| formula | space group | case | theory | formation energy from the elements [eV per atom] | measured |
|---|---|---|---|---|---|
| SiPN3 | C2/c | - | r2SCAN | -0.72 | - |
| WRe2Rh2 | R-3m | no spin | r2SCAN | -0.07 | - |
| Ba2LaBiO6 | I4/m | - | r2SCAN | -2.60 | - |
| CaFe5As3 | P21/m | - | r2SCAN | -0.30 | - |
| K2Li2PbO4 | P-1 | - | r2SCAN | -1.56 | - |
| cubic perovskite KCrF3 | - | - | r2SCAN | -2.86 | - |
| Cs3Fe3O4F4 | P-4 | - | r2SCAN+rVV10 | -2.25 | - |
| V2O5 | Fdd2 | - | r2SCAN+U | -2.24 | V2O5 (Pmmn): formation enthalpy = -1600 kJ/mol, or -2.3 eV/atom (298 K) |
| NaLiSn2S5 | Ama2 | - | r2SCAN | -0.80 | - |
| In2SiF6 | Fm-3m | - | r2SCAN | -2.73 | - |
| Ba8LaCo | P-3m1 | - | r2SCAN | 0.02 | - |
| RbGaGe2S6 | P1 | - | r2SCAN+rVV10 | -0.79 | - |
| CsBiF6 | R-3 | - | PBE | -2.23 | - |
| CuTaS3 | Pnma | - | r2SCAN+D4 | -0.92 | - |
| Rb4Fe3F13 | P2/m | - | r2SCAN+U | -2.85 | - |
| BiSbO3 | R-3 | - | r2SCAN | -1.24 | - |
| SiNBr | Pca21 | - | r2SCAN | -1.12 | - |
| Cs3LiSn4 | Cmcm | - | r2SCAN | -0.39 | - |
| Ag2BiSe2 | P-3m1 | - | r2SCAN | -0.10 | - |
| Dy2SiPo | R-3m | - | r2SCAN | -1.13 | - |
| AcTaO4 | I41/a | - | r2SCAN | -3.51 | - |
| Ca5IrHg2 | Fmmm | - | r2SCAN | -0.46 | - |
| AuTe2Cl | Cmcm | - | r2SCAN+D4 | -0.23 | - |
| CuFeCl4 | I-4 | - | r2SCAN+U | -0.92 | - |